With DFT-HSE06, we obtain for a V_O–N complex near the interface of SiO<sub>2</sub> with Si(001), model 3 (0.3 Å into the Si from interface 1) (remark: one site in one model; shallow levels aren't counted; includes a wider rearrangement of the stack; its depth differs with its charge) a stable charge with the Fermi level at the VBM of Si of 1 e and a stable charge with the Fermi level at the CBM of Si of -1 e.